First-principles data

Formula; Case; Functional; Remark; Result
O dangling bond (backed by one Al and one H) near the interface of amorphous Al2O3 on monolayer WSe2; 0.9 Å into the amorphous Al2O3 from interface 2, total charge 0, reaction: O-H → bare O + H on a nearby anion; HISS + transition-state theory with a kT/h prefactor; "one path at one site in one model; not checked against measurements"; "order of magnitude, log10(k/s⁻¹), of the forward rate with zero-point vibrational energy correction at 125 °C 2.3; order of magnitude, log10(k/s⁻¹), of the forward rate with zero-point vibrational energy correction at 400 °C 6.9"
O₂Ge-back-bonded Ge dangling bond near the GeO₂/Ge(001) interface of model 2; 1.1 Å into the amorphous GeO2 from interface 1, total charge 0, reaction: Ge-H → bare Ge + H on a nearby anion; HISS + transition-state theory with a kT/h prefactor; "one path at one site in one model; an end point may not be fully relaxed; not checked against measurements"; "order of magnitude, log10(k/s⁻¹), of the forward rate with zero-point vibrational energy correction at 125 °C -3.2; order of magnitude, log10(k/s⁻¹), of the forward rate with zero-point vibrational energy correction at 400 °C 3.6"
vacant O site near the interface of SiO₂ on the (001) surface of Si₀.₅Ge₀.₅ strained to Si; 2.0 Å into the amorphous SiO2 from interface 1, total charge 0, reaction: Si-Si + H2 → Si-H + H-Si; RPBE + transition-state theory with a kT/h prefactor; "one path at one site in one model; may include a change elsewhere in the stack; not checked against measurements"; "order of magnitude, log10(k/s⁻¹), of the forward rate with zero-point vibrational energy correction at 125 °C -10.9; order of magnitude, log10(k/s⁻¹), of the forward rate with zero-point vibrational energy correction at 400 °C -0.9; log10 of the reverse-reaction rate per second with zero-point vibrational energy correction, 125 °C -12.3; log10 of the reverse-reaction rate per second with zero-point vibrational energy correction, 400 °C -1.8"
Ga DB (As_2O back-bonded) near Al₂O₃/In₀.₅Ga₀.₅As(001) with cation termination; 0.5 Å into the In0.5Ga0.5As from interface 2, the lower cation-terminated (001) face of In0.5Ga0.5As against Al2O3, total charge 0, reaction: Ga• + H2S → Ga-SH + H; HISS + transition-state theory with a kT/h prefactor; "one path at one site in one model; the dangling bond's spin starts on another atom; the released atom ends up bonded, not free; not checked against measurements"; "order of magnitude, log10(k/s⁻¹), of the forward rate with zero-point vibrational energy correction at 125 °C 2.2; order of magnitude, log10(k/s⁻¹), of the forward rate with zero-point vibrational energy correction at 400 °C 6.8"
near-interface O vacancy in Si₄O₅N₂/Si(001); 1.9 Å into the amorphous Si4O5N2 from interface 1, total charge 0, reaction: Si-Si + HF → Si-F + H-Si; HSE06 + transition-state theory with a kT/h prefactor; "one path at one site in one model; not checked against measurements"; "order of magnitude, log10(k/s⁻¹), of the forward rate with zero-point vibrational energy correction at 125 °C 4.6; order of magnitude, log10(k/s⁻¹), of the forward rate with zero-point vibrational energy correction at 400 °C 8.2; log10 of the reverse-reaction rate per second with zero-point vibrational energy correction, 125 °C -14.5; log10 of the reverse-reaction rate per second with zero-point vibrational energy correction, 400 °C -3.1"
an O vacancy near the interface of Al2O3 on Al0.25Ga0.75N(0001); 1.1 Å into the amorphous Al2O3 from interface 2, the N face, (000-1), of Al0.25Ga0.75N against Al2O3, total charge +2, reaction: among the atoms of H in the O vacancy + H on a nearby anion, a step that breaks Al-O, Al-O, O-Al and O-H and forms O-H; HISS + transition-state theory with a kT/h prefactor; "one path at one site in one model; a more direct path may be much lower; not checked against measurements"; "order of magnitude, log10(k/s⁻¹), of the forward rate with zero-point vibrational energy correction at 125 °C -9.4; order of magnitude, log10(k/s⁻¹), of the forward rate with zero-point vibrational energy correction at 400 °C -0.1; log10 of the reverse-reaction rate per second with zero-point vibrational energy correction, 125 °C -15.3; log10 of the reverse-reaction rate per second with zero-point vibrational energy correction, 400 °C -3.5"
O vacancy near the interface of monoclinic HfO₂ with its (001) face on amorphous SiO₂; 5.9 Å into the monoclinic HfO2 from interface 2, total charge +1, reaction: H in the O vacancy → the vacancy + H on a nearby anion; HISS + transition-state theory with a kT/h prefactor; "one path at one site in one model; not checked against measurements"; "order of magnitude, log10(k/s⁻¹), of the forward rate with zero-point vibrational energy correction at 125 °C -30.9; order of magnitude, log10(k/s⁻¹), of the forward rate with zero-point vibrational energy correction at 400 °C -12.8"
near-interface O vacancy in HfSiO₄/Si(001); 0.9 Å into the amorphous HfSiO4 from interface 1, the upper (001) face of Si against HfSiO4, total charge +1, reaction: among the atoms of Si-H-Si, a step that breaks Si-H and forms Si-Si, O-Hf and O-H; r2SCAN + transition-state theory with a kT/h prefactor; "one path at one site in one model; a more direct path may be much lower; not checked against measurements"; "order of magnitude, log10(k/s⁻¹), of the forward rate with zero-point vibrational energy correction at 125 °C -3.5; order of magnitude, log10(k/s⁻¹), of the forward rate with zero-point vibrational energy correction at 400 °C 3.4; log10 of the reverse-reaction rate per second with zero-point vibrational energy correction, 125 °C -3.8; log10 of the reverse-reaction rate per second with zero-point vibrational energy correction, 400 °C 3.3"
Ga dangling bond back-bonded to three N atoms near the SiO₂/GaN(11̄00) interface; 0.7 Å into the GaN from interface 1, total charge +1, reaction: Ga-H + H on an anion → bare Ga + H2; HSE06 + transition-state theory with a kT/h prefactor; "one path at one site in one model; the H2 is bound to the site; not checked against measurements"; "order of magnitude, log10(k/s⁻¹), of the forward rate with zero-point vibrational energy correction at 125 °C 10.5; order of magnitude, log10(k/s⁻¹), of the forward rate with zero-point vibrational energy correction at 400 °C 11.7"
Ge DB (Si3≡Ge•) near the relaxed-Si₀.₇₅Ge₀.₂₅(001)/SiO₂ interface; 0.5 Å into the Si0.75Ge0.25 from interface 2, total charge 0, reaction: Ge• + HCl → Ge-Cl + H; r2SCAN+rVV10 + transition-state theory with a kT/h prefactor; "one path at one site in one model; the released atom ends up bonded, not free; not checked against measurements"; "order of magnitude, log10(k/s⁻¹), of the forward rate with zero-point vibrational energy correction at 125 °C 2.9; order of magnitude, log10(k/s⁻¹), of the forward rate with zero-point vibrational energy correction at 400 °C 7.2; log10 of the reverse-reaction rate per second with zero-point vibrational energy correction, 125 °C 3.7; log10 of the reverse-reaction rate per second with zero-point vibrational energy correction, 400 °C 7.7"
•N≡Ga2Al center near the Si₃N₄ interface with polar Al₀.₂₅Ga₀.₇₅N surfaces; 0.8 Å into the Al0.25Ga0.75N from interface 2, the N face, (000-1), of Al0.25Ga0.75N against Si3N4, total charge 0, reaction: N-H + H′2 → N-H′ + HH′; RPBE + transition-state theory with a kT/h prefactor; "one path at one site in one model; more than one step, with one saddle converged; not checked against measurements"; "order of magnitude, log10(k/s⁻¹), of the forward rate with zero-point vibrational energy correction at 125 °C -4.1; order of magnitude, log10(k/s⁻¹), of the forward rate with zero-point vibrational energy correction at 400 °C 3.1; log10 of the reverse-reaction rate per second with zero-point vibrational energy correction, 125 °C -4.1; log10 of the reverse-reaction rate per second with zero-point vibrational energy correction, 400 °C 3.1"
regular silicon–oxygen bond near the interface of SiO₂ on the polar faces of 4H-SiC (model 3); 0.2 Å into the amorphous SiO2 from interface 1, the Si face, (0001), of 4H-SiC against SiO2, total charge 0, reaction: Si-O + HF → Si-F + H-O; HSE06 + transition-state theory with a kT/h prefactor; "one path at one site in one model; not checked against measurements"; "order of magnitude, log10(k/s⁻¹), of the forward rate with zero-point vibrational energy correction at 125 °C 2.8; order of magnitude, log10(k/s⁻¹), of the forward rate with zero-point vibrational energy correction at 400 °C 7.1; log10 of the reverse-reaction rate per second with zero-point vibrational energy correction, 125 °C -7.5; log10 of the reverse-reaction rate per second with zero-point vibrational energy correction, 400 °C 1.1"
regular Al-O bond in the near-interface region of Al₂SiO₅ on the (0001) surface of GaN; 1.4 Å into the amorphous Al2SiO5 from interface 1, the Ga face, (0001), of GaN against Al2SiO5, total charge 0, reaction: among the atoms of Al-O + HF, a step that breaks O-H, O-Al, O-Al, Al-F, Al-O and Al-F and forms O-H, Al-O, Al-F and Al-O; RPBE + transition-state theory with a kT/h prefactor; "one path at one site in one model; a more direct path may be much lower; an end point may not be fully relaxed; more than one step, with one saddle converged; not checked against measurements"; "order of magnitude, log10(k/s⁻¹), of the forward rate with zero-point vibrational energy correction at 125 °C 4.3; order of magnitude, log10(k/s⁻¹), of the forward rate with zero-point vibrational energy correction at 400 °C 8.1"
As dangling bond bonded to three Ga in the HfO₂/GaAs(110) interfacial region; 1.2 Å into the GaAs from interface 2, the lower (110) face of GaAs against HfO2, total charge +1, reaction: As-H → bare As + H in a nearby bond; r2SCAN + transition-state theory with a kT/h prefactor; "one path at one site in one model; the bonds that change differ from those named; a carrier stays in the bands, so the reacting atoms have another charge; not checked against measurements"; "order of magnitude, log10(k/s⁻¹), of the forward rate with zero-point vibrational energy correction at 125 °C -3.1; order of magnitude, log10(k/s⁻¹), of the forward rate with zero-point vibrational energy correction at 400 °C 3.7; log10 of the reverse-reaction rate per second with zero-point vibrational energy correction, 125 °C -3.2; log10 of the reverse-reaction rate per second with zero-point vibrational energy correction, 400 °C 3.6"
dangling bond on a Ge atom back-bonded to two Ge and one Si, near the interface between SiO₂ and unstrained Si₀.₂₅Ge₀.₇₅(001); 0.5 Å into the Si0.25Ge0.75 from interface 2, total charge 0, reaction: Ge• + HF → Ge-F + H; r2SCAN + transition-state theory with a kT/h prefactor; "one path at one site in one model; the released atom ends up bonded, not free; not checked against measurements"; "order of magnitude, log10(k/s⁻¹), of the forward rate with zero-point vibrational energy correction at 125 °C -1.5; order of magnitude, log10(k/s⁻¹), of the forward rate with zero-point vibrational energy correction at 400 °C 4.6; log10 of the reverse-reaction rate per second with zero-point vibrational energy correction, 125 °C -4.9; log10 of the reverse-reaction rate per second with zero-point vibrational energy correction, 400 °C 2.6"
Si DB backed by three Si atoms near the Si(001)/SiO₂ interface; 0.7 Å into the Si from interface 2, total charge 0, reaction: Si-H + H2O → Si-OH + H2; HSE06 + transition-state theory with a kT/h prefactor; "one path at one site in one model; not checked against measurements"; "order of magnitude, log10(k/s⁻¹), of the forward rate with zero-point vibrational energy correction at 125 °C -6.5; order of magnitude, log10(k/s⁻¹), of the forward rate with zero-point vibrational energy correction at 400 °C 1.6; log10 of the reverse-reaction rate per second with zero-point vibrational energy correction, 125 °C -10.3; log10 of the reverse-reaction rate per second with zero-point vibrational energy correction, 400 °C -0.6"